Calculated properties

At the HSE06 level, HfZrTi2As2 (I4mm) shows a lowest optical phonon frequency at Γ (imaginary shown as negative) of 105.3 cm-1.